Simulation summary

N incorporated on the C sublattice adjacent to a Si vacancy (NC–VSi) in 4H-SiC (hk configuration, C(h) and Si(k) sites, total magnetic moment 2 μ_B for q = -1 and 1 μ_B for q = -2) was studied in DD-r2SCAN (remark: from an extrapolated curve; such barriers missed their lab check, and real ones can be far lower), where its classical electron trapping barrier from configuration-coordinate potential energy curves, defect charge -1 before capture equals 0.41 eV.